{"formula": "Ga₃AlAsP₃", "sg": "No. 25", "xc": "mBEEF", "formation energy [eV/atom]": -0.52}
{"formula": "Re₂S₂TeSe", "sg": "No. 44", "xc": "LAK", "formation energy [eV/atom]": -0.46}
{"formula": "Zn₂BiSbO₆", "sg": "No. 148", "xc": "SCAN+rVV10", "formation energy [eV/atom]": -1.53}
{"formula": "Ba2Sr3Pd", "sg": "Immm", "xc": "PET-OMAD-S (machine-learned potential)", "formation energy [eV/atom]": -0.21}
{"formula": "Na₂AuBr", "sg": "No. 225", "xc": "DFT-PBEsol", "formation energy [eV/atom]": -0.73}
{"formula": "RbCaSb", "sg": "No. 129", "xc": "DFT (LDA)", "formation energy [eV/atom]": -0.85}
{"formula": "Sc2RhZn3", "sg": "R-3m", "xc": "DFT (LDA)", "formation energy [eV/atom]": -0.55}
{"formula": "Sb₂SSeTe", "sg": "No. 11", "xc": "vdW-DF2", "formation energy [eV/atom]": -0.24}
{"formula": "Ta₂NbWRu₂", "sg": "No. 65", "xc": "DFT (r2SCAN)", "formation energy [eV/atom]": -0.31}
{"formula": "K₂Cd₂F₄BrCl", "sg": "No. 107", "xc": "DFT (r2SCAN)", "formation energy [eV/atom]": -2.34}
{"formula": "gamma′-TiNi₃", "xc": "hybrid DFT (HSE06)", "formation energy [eV/atom]": -0.41, "measured": "TiNi3 (DO24, P63/mmc): formation enthalpy = -140 kJ/mol"}
{"formula": "Pd₅Pb", "sg": "No. 12", "xc": "DFT (r2SCAN)", "formation energy [eV/atom]": -0.22}
{"formula": "NbTi₂SiC₄", "sg": "No. 156", "xc": "DFT-PBEsol", "formation energy [eV/atom]": -0.06}
{"formula": "YAuZnAl₂", "sg": "No. 107", "xc": "MACE-MPA-0 (machine-learned potential)", "formation energy [eV/atom]": -0.57}
{"formula": "NbRu₂Pt", "sg": "No. 123", "xc": "DFT (r2SCAN)", "formation energy [eV/atom]": -0.45}
{"formula": "Rb₂AgBi", "sg": "No. 63", "xc": "r²SCAN+SOC", "formation energy [eV/atom]": -0.40}
{"formula": "TaTiN", "sg": "No. 129", "xc": "DFT (LDA)", "formation energy [eV/atom]": -1.06}
{"formula": "LaCu₃", "sg": "No. 166", "xc": "r²SCAN+SOC", "formation energy [eV/atom]": -0.15}
{"formula": "MgAgGaTe₃", "sg": "No. 8", "xc": "PET-OMat-S (machine-learned potential)", "formation energy [eV/atom]": -0.47}
{"formula": "Sc₂In₂O", "sg": "No. 166", "xc": "DFT (r2SCAN)", "formation energy [eV/atom]": -1.45}
{"formula": "Ir2GeSb", "sg": "Pmc21", "xc": "DFT (r2SCAN)", "formation energy [eV/atom]": -0.28}
{"formula": "anti-B-sesquioxide-type Mg3N2", "sg": "C2/m", "xc": "optB88-vdW", "remark": "doubtful: it includes the strain energy of another functional's geometry", "formation energy [eV/atom]": -0.82, "measured": "Mg3N2 (cubic, Ia-3): formation enthalpy = -461 kJ/mol, or -0.956 eV/atom"}
{"formula": "Sr3La4O9", "sg": "R3", "xc": "PBEsol+D3", "formation energy [eV/atom]": -3.34}
{"formula": "Ba₂AuN", "sg": "No. 166", "xc": "SCAN", "remark": "doubtful: it includes the strain energy of another functional's geometry", "formation energy [eV/atom]": -0.74}